DFT results

hydroxylated monoclinic ZrO2(-111), with 4.5 bridging OH per nm², Zr atom (in C4H11N2Zr; bonded to 2 N and C, and to 2 O of the surface) of the adsorbed product of the step O-Zr(NMe2)3* → O-Zr(NMe2)(NMeCH2)* + HNMe2 (earlier: Zr(NMe2)4 binds at O-H and loses NMe2 as HNMe2), coverage 0.75 per nm²; PBEsol ΔSCF on r2SCAN+rVV10 geometries (remark: its lab check passed, but had no case like this; its calibration, in a metal, may not carry over; the product may have lower forms; less sure for a transition metal in a compound); Zr 3d5/2 BE (vs. E_vac of the adsorbate-free surface, one-point calibration to experiment): 184.77 eV